Task: estimate the r2SCAN+rVV10 result for monoclinic (P21/c) HfO2 with Cr on 12.5% of the cation sites and compensating vacancies on 3.12% of the O sites (stress-free, one quasi-random Hf28Cr4O62 cell).
Answer: mean Bader charge of Cr 1.87 e, mean Bader charge of Hf 2.71 e and mean Bader charge of O -1.35 e

Task: estimate the r2SCAN+rVV10 result for orthorhombic antipolar ZrO₂ (space group No. 61, Pbca) containing chromium on 6.25% of its cation sites and charge-balancing oxygen vacancies on 1.56% of its O sites (fully relaxed Zr₃₀Cr₂O₆₃ supercell, one special quasi-random structure).
Answer: mean Bader charge of Cr 1.88 e, mean Bader charge of Zr 2.69 e and mean Bader charge of O -1.34 e

Q: What does r2SCAN+rVV10 give for Cr-doped monoclinic HfO₂ (P21/c) with Cr on 6.25% of cation sites and charge-compensating vacancies on 1.56% of O sites (fully relaxed Hf₃₀Cr₂O₆₃ supercell, one special quasi-random structure)?
A: The mean Bader charge of Cr is 1.87 e, the mean Bader charge of Hf is 2.72 e and the mean Bader charge of O is -1.35 e.

Q: What does r2SCAN+rVV10 give for P42/nmc-phase Hf₀.₅Zr₀.₅O₂ whose cation sites are 12.5% Cr and whose O sites are 3.12% vacant, the vacancies compensating the dopant (fully relaxed Hf₁₄Zr₁₄Cr₄O₆₂ supercell, one special quasi-random structure) (remark: the tetragonal cell is distorted, and is tetragonal only on average)?
A: The mean Bader charge of Cr is 1.87 e, the mean Bader charge of Hf is 2.73 e, the mean Bader charge of Zr is 2.69 e and the mean Bader charge of O is -1.34 e.